Within r2SCANh, Ag3ZrF7 (Cm) is found to have a formation energy of -2.5 eV/atom.

Within r²SCAN, Co4Pt (I4/m) is found to have a magnetization M of 1.6 μB/atom.

Within r2SCAN+DMFT at 600 K with a fixed double counting, Fe3NiSi (P213) is found to have a minimum of the magnetic-ion character at the VBM and at the CBM (DMFT, 0 if gapless or if the gap is set by a wide band) of 0.00 % and an average long-lived magnetic moment of the Fe atoms from DMFT of 1.37 μB.

Within HSE, Sr2InOsO6 (P21/c) is found to have a computed min. direct gap of 2.54 eV.